rhombohedral Li2Zn2PAs (R3m), +1.2% biaxial strain in the (0001) plane; CHGNet 0.3.0 (machine-learned potential); average volume per atom 17.0 Å^3/atom